Calculated properties

fcc Co, neutral Co vacancy (Vac_Co), 27-atom cell, from the pure elements / DFT-PBE (remark: doubtful: it includes the strain energy of another functional's geometry) / energy of formation: 1.59 eV; vs measured: Co (fcc, Fm-3m): vacancy formation energy 1.25 eV (polycrystal, 833 to 1333 K, inferred from quenched-in internal friction, attribution to single vacancies uncertain, quenching)
ZnS [I-4m2], neutral S vacancy, under -1.2% of biaxial strain in the (001) plane, 32-atom cell, S-rich / AM05 (remark: doubtful: it includes the strain energy of another functional's geometry) / energy of formation: 3.97 eV